First-principles data

GGA-PBEsol gives K2AgCuTe2 (P-6m2, #187) a volume of 29.6 Å³/atom.